Calculated properties

rhombohedral Ca₄AgAu₂Bi (R3̄m, #166) was studied in PET-OMat-S (machine-learned potential), where its elastic stiffness coefficient c44 equals 19.37 GPa, its maximum phonon frequency at Γ (simulation cell) equals 188.8 cm^-1, its energy relative to the composition-weighted average of Ca₄Ag₃Bi and Ca₄Au₃Bi in their R3̄m forms equals -2.930 meV/atom, its Poisson's ratio (Hill) equals 0.293, its isotropic aggregate VP equals 2.821 km/s and its polycrystalline shear wave velocity equals 1.527 km/s.
trigonal In₄P₂AsSb (P3m1, #156) was studied in PET-OMat-S+D3(BJ) (machine-learned potential), where its elastic stiffness coefficient c44 equals 6.03 GPa, its Poisson's ratio (Hill) equals 0.391, its HV (empirical estimate) equals 1.856 GPa, its isotropic aggregate VP equals 3.623 km/s, its polycrystalline shear wave velocity equals 1.535 km/s and its Debye temperature from elastic wave velocities equals 169.0 K.
Within MACE-MPA-0 (machine-learned potential), BaHfAs2O8 (P-3) is found to have an elastic stiffness coefficient c44 of 19.60 GPa and a Poisson's ratio (Hill) of 0.266.
tetragonal Nb₄AlB (P4/mcc, #124) was studied in MACE-MPA-0 (machine-learned potential), where its elastic stiffness coefficient c44 equals 112.5 GPa, its Poisson's ratio (Hill) equals 0.321, its isotropic aggregate VP equals 6.556 km/s, its polycrystalline shear wave velocity equals 3.370 km/s and its Debye temperature from elastic wave velocities equals 447.1 K.